DFT results

With r2SCAN+rVV10, we obtain for the band of the rock of CH3 bonded to C (mixed with the rock of CH3 bonded to N; the higher in wavenumber of 2 such; one mode per cell) at the reacting site after the step N-H* + Hf(NEtMe)4 → N-Hf(NEtMe)3* + HNEtMe on β-phase Si<sub>3</sub>N<sub>4</sub> (0001) surface with areal densities of 6.0 NH<sub>2</sub>/nm² and 6.0 NH/nm² (cell area 1.5 nm²) (remark: the product may have lower forms) a participation of the named motion in the band of 44 %. Calculations on the band of the bend of OH bonded to Si (mixed with the Si-O stretch of OH bonded to Si; the higher in wavenumber of 2 such; one mode per cell) at the reacting site after the step O-H* + HfCl4 → O-HfCl3* + HCl on α-cristobalite SiO<sub>2</sub>(101) slab bearing 4.9 single silanols (≡Si-OH) per square nanometer of surface (cell area 1.6 nm²) with r2SCAN+rVV10 (remark: the product may have lower forms) yield a participation of the named motion in the band of 58 %.